Calculated properties

r²SCAN+rVV10 gives RhBr₂Cl (Fddd) a Bader partial charge averaged over Rh sites of 0.81 e, a Bader partial charge averaged over Br sites of -0.21 e and a Bader partial charge averaged over Cl sites of -0.38 e.

DFT-r2SCAN gives Ra₂LaRuO₆ (Fm3̄m) a Bader partial charge averaged over Ra sites of 1.62 e, a Bader partial charge averaged over La sites of 2.06 e, a Bader partial charge averaged over Ru sites of 2.14 e and a Bader partial charge averaged over O sites of -1.24 e.

r²SCAN+U predicts that K₂HgPu₃O₁₂ (P1̄) has a Bader partial charge averaged over K sites of 0.91 e, a Bader partial charge averaged over Hg sites of 1.09 e, a Bader partial charge averaged over Pu sites of 2.78 e and a Bader partial charge averaged over O sites of -0.94 e.

r²SCAN+rVV10 gives Ag₂ZnSeBr₂ (Cmc2₁) a Bader partial charge averaged over Ag sites of 0.42 e, a Bader partial charge averaged over Zn sites of 0.91 e, a Bader partial charge averaged over Se sites of -0.72 e and a Bader partial charge averaged over Br sites of -0.51 e.

DFT-r2SCAN predicts that Y2ScRu2 (Immm) has a Bader partial charge averaged over Y sites of 1.52 e, a Bader partial charge averaged over Sc sites of 1.24 e and a Bader partial charge averaged over Ru sites of -2.14 e.

r²SCAN+rVV10 gives rock-salt lanthanum phosphide (Fm3̄m) a Bader partial charge averaged over La sites of 1.72 e and a Bader partial charge averaged over P sites of -1.72 e.

DFT-r2SCAN gives Bi₁₄O₂₀(SO₄) (Cm) a Bader partial charge averaged over Bi sites of 1.93 e, a Bader partial charge averaged over S sites of 4.03 e and a Bader partial charge averaged over O sites of -1.29 e.

DFT-r2SCAN gives Sr2Pd4Sb3As (P-4m2) a Bader partial charge averaged over Sr sites of 1.44 e, a Bader partial charge averaged over Pd sites of -0.60 e, a Bader partial charge averaged over Sb sites of -0.05 e and a Bader partial charge averaged over As sites of -0.34 e.

DFT-r2SCAN predicts that CaGeO₃ (calcium metagermanate) (P1̄) has a Bader partial charge averaged over Ca sites of 1.65 e, a Bader partial charge averaged over Ge sites of 2.41 e and a Bader partial charge averaged over O sites of -1.35 e.

DFT-r2SCAN gives V₆GaGe (Pm3̄) a Bader partial charge averaged over V sites of 0.43 e, a Bader partial charge averaged over Ga sites of -1.17 e and a Bader partial charge averaged over Ge sites of -1.43 e.

r²SCAN+rVV10 predicts that Cs₂CuHgBr₅ (Cmc2₁) has a Bader partial charge averaged over Cs sites of 0.84 e, a Bader partial charge averaged over Cu sites of 0.53 e, a Bader partial charge averaged over Hg sites of 0.75 e and a Bader partial charge averaged over Br sites of -0.59 e.

DFT-r2SCAN predicts that ZrTi3Pd2 (P4mm) has a Bader partial charge averaged over Zr sites of 0.52 e, a Bader partial charge averaged over Ti sites of 0.86 e and a Bader partial charge averaged over Pd sites of -1.47 e.

r²SCAN+rVV10 gives Sr₈As₅P (I4̄) a Bader partial charge averaged over Sr sites of 1.38 e, a Bader partial charge averaged over As sites of -1.83 e and a Bader partial charge averaged over P sites of -1.91 e.

r²SCAN+rVV10 gives K₂Cr₂TiTe₆ (C2/m) a Bader partial charge averaged over K sites of 0.79 e, a Bader partial charge averaged over Cr sites of 1.04 e, a Bader partial charge averaged over Ti sites of 1.57 e and a Bader partial charge averaged over Te sites of -0.87 e.

DFT-r2SCAN gives La₂NiIr₃As₄ (P4̄m2) a Bader partial charge averaged over La sites of 1.61 e, a Bader partial charge averaged over Ni sites of 0.07 e, a Bader partial charge averaged over Ir sites of -0.81 e and a Bader partial charge averaged over As sites of -0.21 e.

r²SCAN+rVV10 gives C13H11N3O3S (C2) a Bader partial charge averaged over C sites of 0.40 e, a Bader partial charge averaged over H sites of 0.08 e, a Bader partial charge averaged over O sites of -1.17 e, a Bader partial charge averaged over N sites of -0.95 e and a Bader partial charge averaged over S sites of 0.29 e.